Simulation summary

When Al$_{4}$PtMn (I4/mmm) is calculated with SevenNet-0 (machine-learned potential), the min. optical phonon freq. at Γ (imag. as negative) is -90.71 cm⁻¹.
When GaIn$_{2}$As$_{3}$ (Cm) (Cm site ordering) is calculated with PET-OMat-S (machine-learned potential), the relative energy vs. Imm2 ordering is 6.166 meV per atom.
When NiAs-type MoN (P63/mmc) (+1.5% uniaxial strain along [1-100], other dimensions held) is calculated with PBE, the density of states within about 0.2 eV of the Fermi energy is 0.491 states/eV per atom, the average electron speed at the Fermi level is 6.653 10⁵ m/s, the strain energy E$_{s}$ is 3.848 meV per atom and the σ (uniaxial, tension positive) is 8.086 GPa.
We ran r2SCAN on a sheet of MgSc2Se4 and found that its electron affinity is 4.1 eV.
When Ag2S (Pn-3m) is calculated with PBE (remark: doubtful: it includes the strain energy of another functional's geometry), the formation enthalpy is 0.0 eV per atom. Experimentally, Ag2S (acanthite, P21/c) has a formation enthalpy of -32.6 kJ/mol (298.15 K).
We ran PBE on Al$_{2}$Mo (P4/mmm) ((001) biaxial strain, ε = +1.5%) and found that its lattice strain Δd/d$_{0}$ of the (001) planes is -0.679 %.
When GaY$_{3}$N$_{4}$ (P3m1) (external pressure of 4 GPa) is calculated with PBE, the lattice constant a is 3.782 Å, the lattice constant c is 10.30 Å, the density ρ is 5.108 g/cm³, the average distance from each atom to its closest neighbor is 2.153 Å, the shortest Ga nearest-neighbour distance is 1.951 Å and the longest Ga–neighbour distance in the first coordination sphere is 1.951 Å.
We ran optB86b-vdW on L12 Ni3Pt (Pm-3m) and found that its V/N is 12 Å^3/atom.
We ran SevenNet-0 (machine-learned potential) on ZnCdMg$_{2}$Te$_{4}$ (P3m1) (P3m1 chemical order, 30% hetero-pairs) and found that its formation enthalpy is -0.7 eV per atom.
We ran rigid-ion Morse (force field) on Ti$_{3}$ZrO$_{8}$ (Cm) ((010) biaxial strain, ε$_{∥}$ = +3%, ε$_{⊥}$ = 0) and found that its strain energy E$_{s}$ is 27.84 meV per atom and its mean in-plane normal stress in the tension-positive convention is 11.23 GPa.
When Ge$_{3}$C (P3m1) is calculated with GFN1-xTB (tight binding), the min. optical phonon freq. at Γ (imag. as negative) is -461.2 cm⁻¹.
When SrEuAsI (R3m) is calculated with WC, the total magnetic moment per atom is 1.7 μB per atom.